Simulation summary

a-In–Ga–Zn–O with cation ratio In:Ga:Zn = 1:2:1, O atom (neighbours Ga at 1.81 Å (which has 4 O), Ga at 1.86 Å (4 O), In at 2.25 Å (4 O); 2.67 Å from the defect) at an O vacancy holding one H (charge -1; as H on metal; the missing O was bonded to 1 In, 1 Ga and 1 Zn; nearest metals Zn at 1.7 Å, Ga at 1.9 Å, In at 2.6 Å, Ga at 3.0 Å and Ga at 3.4 Å); LAK on r²SCAN geometries (remark: such values missed their lab check; a learned potential made the glass; it may ionize in a larger cell; metals trap two of the electrons, and in HSE06 such forms are almost never as stable as charge +1); quadrupole coupling C_Q of ¹⁷O: 5.27 MHz; field-gradient asymmetry η: 0.62
a-In–Ga–Zn–O with cation ratio In:Ga:Zn = 10:1:1, In atom (bonded to 6 O at 2.14 to 2.39 Å), defect-free quenched configuration #5; r²SCAN with semicore states (remark: such values missed their lab check, which had only other elements; a learned potential made the glass); quadrupole coupling C_Q of ¹¹⁵In: -131 MHz
uncovered (111) face of copper, surface Cu atom (bonded to 9 Cu, and to N of the adsorbate; 0.2 Å above the adsorbate-free surface's top heavy atom) beside intact adsorbed SiMe3(NH2), at a coverage of 1.14/nm²; r²SCAN on r²SCAN+rVV10 geometries; Bader charge of Cu (ground state): 0.17 e; Bader charge of Cu (with the core hole, counting its charge): 0.67 e
individual antimony atom adsorbed on TiN(111) with a full oxygen adlayer continuing the nitrogen sublattice; r²SCAN+rVV10 (remark: an idealized termination); distance to the nearest O atom (at its lowest site): 2.05 Å; height above the clean surface's outermost atom (at its lowest site): 1.71 Å; Bader charge (at its lowest site): 1.31 e; magnitude of its Hirshfeld spin moment (at its lowest site): 0.77 μB
second transition state in the aqueous oxidation of the Si-Si bond of Si(SiH3)3-SiH3 (a cluster model of silicon) by H2O2 with NH3, 3 further explicit waters, etchant at 1 mol/L, its parts already together, multistep oxidation; at this point: Si-O forms, Si-Si breaks and O-O breaks; ωB97M-V/SMD//B3LYP-D4; Si-Si Wiberg bond order (bond to the leaving group): 0.69; intrinsic atomic orbital charge on the central Si: -0.20 e; intrinsic atomic orbital charge on the leaving Si: 0.66 e; Si-O Wiberg bond order (forming bond): 0.16
bare zinc-blende ZnS(110), N atom (bonded to 2 H and C, and to Zn of the surface; donating an H bond to S) of intact adsorbed aniline, at a coverage of 0.82/nm²; r²SCAN ΔSCF on r²SCAN+rVV10 geometries (remark: not checked against measurements); core-level N 1s binding-energy shift (relative to N bonded to 2 H and C in gaseous aniline): 0.36 eV; initial-state part of the N 1s shift (relative to N bonded to 2 H and C in gaseous aniline): 2.07 eV; final-state (screening) part of the N 1s shift (relative to N bonded to 2 H and C in gaseous aniline): -1.71 eV
CH₂OH adsorbed on Ru(0001) already carrying 5.9 O adatoms per square nanometre, cell cross-section 1.02 nm^2; rev-vdW-DF2; shortest bond from adsorbate C to surface Ru: 2.13 Å; shortest bond from adsorbate O to surface Ru: 2.20 Å; C-H bond length within the adsorbate: 1.10 Å; C-O bond length within the adsorbate: 1.48 Å; O-H bond length within the adsorbate: 0.98 Å
HfO₂ in Pca2₁, no. 29, fluorine–fluorine complex (F(O)–F(O)), charge -1, spin 1/2, on the O site with 3 Hf at a mean 2.10 Å and the O site with 4 Hf at a mean 2.18 Å, about C1 symmetry, nucleus: Hf with 6 O at 2.09 to 2.26 Å, 3.19 Å from the atom with the most spin; hybrid DFT (HSE06) (remark: hardly checked against measurements for such a metal; this charge is never the stable one; the electron may be partly the host's own; the orbital term is left out, and may be large; the isotropic part lacks core polarization); isotropic ¹⁷⁷Hf hyperfine coupling a: -32.0 MHz; axial ¹⁷⁷Hf hyperfine coupling b (A∥ = a + 2b): 6.62 MHz
reaction Hf(NH3)CpCl2* → Hf(NH2)CpCl2* + H* on Hf/N-terminated HfN(100); RPBE//rev-vdW-DF2 (remark: this method puts whole depositions too far uphill); reaction energy (each species adsorbed separately): -1.84 eV
gas-phase ligand exchange YCp3 + Al(CH3)3 → Y(CH3)Cp2 + Al(CH3)2Cp; ωB97M-V//ωB97X-D3(BJ) (remark: not checked against measurements); reaction enthalpy at 298 K: 121.5 kJ/mol; Gibbs energy of reaction at 100 °C and 1 bar: 101.3 kJ/mol; Gibbs energy of reaction at 200 °C and 1 bar: 96.3 kJ/mol; Gibbs energy of reaction at 300 °C and 1 bar: 91.4 kJ/mol; Gibbs energy of reaction at 400 °C and 1 bar: 86.6 kJ/mol
AuAl₂ in Fm-3m, no. 225, sodium replacing aluminum, element-rich limits at μi = μi(pure element) or where a vacancy formation energy reaches zero, other compounds neglected; optB86b-vdW on r²SCAN geometries (remark: not checked against measurements); solution energy (Au-rich, Na from bulk Na): 0.48 eV; solution energy (Al-rich, Na from bulk Na): 1.14 eV
amidine N–H bond cleavage, HMe-amd* → Me-amd* + H*, on the mixed Co/Si termination of CoSi₂(110), HMe-amd: N,N'-dimethylacetamidine, Me-amd: N,N'-dimethylacetamidinate; optB88-vdW//rev-vdW-DF2 (remark: the same calculation in rev-vdW-DF2 missed its lab check); activation barrier from the adsorbed reactant: 0.83 eV; energy of the transition state relative to the gas-phase reactant: -1.17 eV
Mg-doped Ge (Fd-3m, 3.12 at.% substitutional Mg, 1.4×10²¹ cm⁻³), periodic dopants in charge state q = 0, undoped lattice parameters from r2SCAN, w/o SOC, CB edge taken as Ec(L); DFT (r2SCAN) (remark: not checked against measurements); number of free holes per dopant: 2
amorphous In-Zn oxide (In:Zn = 1:2), O atom (neighbours Zn at 1.95 Å (which has 4 O), Zn at 1.96 Å (4 O), In at 2.09 Å (5 O), Zn at 2.14 Å (4 O)), defect-free, quenched sample 7; r²SCAN ΔSCF (remark: not checked against measurements; a learned potential made the glass); core-level O 1s binding-energy shift (relative to its element's mean in the defect-free film): 0.28 eV
the aqueous cleavage of the Si-N bond of Si(NH2)3-NH2 (a cluster model of silicon nitride) by HF, 1 further explicit water, etchant at 1 mol/L, associative path; DLPNO-CCSD(T)/CBS//B3LYP-D4 plus ωB97M-V/SMD solvation (remark: this method missed its lab check; the change with temperature is unreliable; ωB97M-V's Si-N barriers are far below those from measured etch rates); log10 of the Eyring rate per bond in s⁻¹ (80 °C, 1 mol/L of etchant): 8.8
amorphous indium gallium tin oxide (In:Ga:Sn = 4:1:1 in atomic ratio) with interstitial hydrogen, average over samples; r²SCAN + transition-state theory (remark: a learned potential made the glass; the activation energy is too high, to judge by measurements on In-Ga-Zn oxides); log10 of the defect's diffusivity in cm²/s (charge +1, at 100 °C): -19.0; log10 of the defect's diffusivity in cm²/s (charge +1, at 200 °C): -15.4; log10 of the defect's diffusivity in cm²/s (charge +1, at 300 °C): -13.0; log10 of the defect's diffusivity in cm²/s (charge +1, at 400 °C): -11.3
gaseous MoO2Cl(NEtMe), name: chloro(ethylmethylamido)dioxomolybdenum; G0W0@ωB97X-D3(BJ)//ωB97X-D3(BJ) (remark: not checked against measurements); binding energy of occupied level 13 (counted from the highest, with levels of like energy grouped): 14.8 eV; binding energy of occupied level 14 (counted from the highest, with levels of like energy grouped): 16.0 eV; binding energy of occupied level 15 (counted from the highest, with levels of like energy grouped): 16.8 eV; binding energy of occupied level 16 (counted from the highest, with levels of like energy grouped): 17.2 eV; binding energy of occupied level 17 (counted from the highest, with levels of like energy grouped): 20.3 eV; binding energy of occupied level 18 (counted from the highest, with levels of like energy grouped): 22.6 eV
MgO, sodium–titanium complex (Na(Mg)–Ti(Mg)), charge -1, spin 1, about C2v symmetry, nucleus: Na with 6 O at 2.21 to 2.23 Å, part of the defect, 2.96 Å from the atom with the most spin; r²SCAN on HSE06 geometries; quadrupole coupling eQVzz/h of ²³Na: 0.39 MHz; net spin on the atom (in its Voronoi cell): 0.003 electrons
MoO₂I₂* → MoOI₂* + O* on Mo(110) already carrying 5.3 × 10¹⁴ I adatoms/cm², cell cross-section 1.12 nm^2; rev-vdW-DF2 (remark: the barrier may be too high, as the path starts above the reactants' lowest state; the layer rearranges into a higher form than its reference, and a lower one may exist); Mo-O distance in the transition state (breaking bond): 2.50 Å; magnitude of the transition state's imaginary frequency (rigid slab): 89 cm-1; net Bader charge on the adsorbate in the transition state: -2.23 e; zero-point correction to the forward barrier: -0.02 eV
ScF3(100) at its fivefold site, ligand transfer F* + BBr3 → Br* + BFBr2, which hands Br to a top Sc atom (originally bonded to 5 F), 1.62 nm² cell; ωB97M-V//r²SCAN+rVV10 (remark: r2SCAN+rVV10 missed its lab check on barriers; a higher saddle may lie on the way; a lower path may exist; the saddle covers only a later part of the step); activation barrier (from the adsorbed state): 0.28 eV; transition-state energy (relative to the separated reactants): -1.24 eV
amorphous SiO2 with 1.4 free OH per nm², ligand transfer O* + BF3 → O-BF2* + F*, which hands F to a top Si atom (originally bonded to 4 O), 1.45 nm² cell; ωB97M-V//r²SCAN+rVV10 (remark: not checked against measurements; one patch of a glass that a learned potential made; the site is in a strained three-membered ring; the surface is metastable, as it has a lower form); activation barrier (from the adsorbed state): 0.32 eV; transition-state energy (relative to the separated reactants): -0.20 eV; reverse barrier: 1.71 eV; overall barrier (largest rise from any state to a later one): 0.32 eV
hexagonal La₂O₃, aluminum–zirconium complex (Al(La)–Zr(La)), charge -1, C1 symmetry, local vibrational mode: the 4th highest of 4 found about its light atoms, mainly a stretch of O-Al; DFT (r2SCAN) (remark: its lab check passed, but had no case like this); isotope shift of the harmonic wavenumber (¹⁸O in place of ¹⁶O at an O 1.82 Å from the defect's Al): -15.8 cm-1
amorphous SnO2, reaction Sn-O + HBr → Sn-Br + H-O of one molecule with one Sn-O bond, at one 2.17 Å bond picked as typical, with the attacked Sn bonded to 6 O, and the leaving O to 3 Sn at angles of 101° and 106° to the bond, in the product; r²SCAN+rVV10 (remark: a learned potential made the glass; other bonds change too; the molecule falls apart with no barrier); Bader charge of the attacked Sn: 2.43 e; Bader charge of the leaving O: -1.31 e; Bader charge of the molecule's Br: -0.49 e; Bader charge of the transferred H: 0.64 e
slab model of the monoclinic ZrO₂ (-111) surface (P21/c, free-standing, 6 cation layers), with 2 H2O taken up on each face, doped with 1 Al for Zr and 1 interstitial H per 44 Å² cell, dopants in the second cation layer; PBEsol on r²SCAN+rVV10 geometries (remark: not checked against measurements; sensitive to the arrangement of H); change on doping in the vacuum-level step (face near the dopants minus far face): -0.11 eV